Simulation summary

Within HSE06, the (11-20) face of trigonal GaAl2Sb3 (P3m1, no. 156) (8.7 Å film) is found to have a conduction band minimum below the vacuum level of 3.93 eV. Within PBEsol+D3(BJ)-ATM, HgTe (F-43m) (remark: doubtful: the k-mesh, or the interpolation on it, may be too coarse) is found to have an isotropic aggregate VP of 2.795 km s⁻¹, a polycrystalline transverse sound velocity of 1.233 km s⁻¹ and a Debye temperature from elastic constants of 128.7 K. In the lab, HgTe (F-43m) shows a longitudinal speed of sound of 2.76 km/s (298 K) and a Debye temperature of 142 K (sphalerite, 0 K).